Calculated properties

compound & system & theory & new Si-Si bond length in the product [angstrom] & interatomic distance of the newly created Si-H bond in the reaction product [angstrom] \\
\hline
Si(110) surface with H termination & reaction Si2H6(g) + H* → SiH3* + SiH4(g) (exchange with a surface group; the molecule's Si atom gives one of its own H atoms to the leaving group, and takes the surface's) at a surface Si atom, 1.25 nm² cell & r2SCAN+rVV10 & 2.36 & 1.48 \\